{"formula": "RhPt", "sg": "R-3m", "case": "neutral Rh vacancy, 32-atom cell, Pt-rich", "xc": "PBEsol", "ΔEf [eV]": 1.49}
{"formula": "Sn4Se5S3", "sg": "No. 8", "case": "neutral Se monovacancy (site 1 of 3), 24-atom simulation cell, with respect to the elemental phases", "xc": "PBEsol", "ΔEf [eV]": 1.10}
{"formula": "L12 ScAl3", "case": "neutral interstitial N atom, 32-atom cell, Sc-rich growth conditions", "xc": "r2SCAN", "ΔEf [eV]": -0.60}
{"formula": "tungsten molybdenum silicide W2MoSi6", "sg": "No. 69", "case": "neutral W monovacancy, 27-atom simulation cell, with respect to the elemental phases", "xc": "PBEsol", "remark": "doubtful: it includes the strain energy of another functional's geometry", "ΔEf [eV]": 3.63}